Simulation summary

| formula | symmetry | functional | result | experiment |
|---|---|---|---|---|
| BeGa2O4 | No. 122 | PBEsol | density 5.01 g/cm³; energy above competing phases 45 meV/atom | - |
| Ac2CrO6 | No. 15 | r2SCAN+U | density 7.16 g/cm³; energy above competing phases -78 meV/atom | - |
| ZnIrTe | No. 216 | r2SCAN+rVV10 | density 11.15 g/cm³; energy above competing phases 270 meV/atom; cohesive energy 4.01 eV/atom; states at Fermi level 0.44 per eV per atom | - |
| Ag2BiNi2V2O8(AsO4) | C2/c | r2SCAN+U | density 5.96 g/cm³; energy above competing phases 19 meV/atom | - |
| BeB2 | No. 191 | r2SCAN | density 2.38 g/cm³; energy above competing phases 252 meV/atom; cohesive energy 5.25 eV/atom; states at Fermi level 0.15 per eV per atom | BeB2 (phase not stated): density = 2.42 g/cm³ (theoretical density) |
| Be2B2O5 | No. 36 | r2SCAN | density 3.09 g/cm³; energy above competing phases 71 meV/atom; cohesive energy 6.49 eV/atom | - |
| Sc3Mg7N2 | No. 166 | r2SCAN | density 2.41 g/cm³; energy above competing phases 5 meV/atom; cohesive energy 3.54 eV/atom; states at Fermi level 0.40 per eV per atom | - |
| ZnCoAlO4 | P4122 | r2SCAN+U | density 5.44 g/cm³; energy above competing phases -2 meV/atom | - |
| Li4CuAgSb2 | No. 122 | r2SCAN+rVV10 | density 5.54 g/cm³; energy above competing phases 15 meV/atom; cohesive energy 2.90 eV/atom | - |
| ThB2N | R-3m | PBEsol | density 9.49 g/cm³; energy above competing phases 185 meV/atom; states at Fermi level 0.31 per eV per atom | - |
| CaRhAl4 | No. 51 | r2SCAN | density 3.78 g/cm³; energy above competing phases 28 meV/atom; cohesive energy 4.29 eV/atom; states at Fermi level 0.24 per eV per atom | - |
| W2CuGaAl4 | No. 25 | r2SCAN | density 8.76 g/cm³; energy above competing phases 21 meV/atom; cohesive energy 4.79 eV/atom; states at Fermi level 0.07 per eV per atom | - |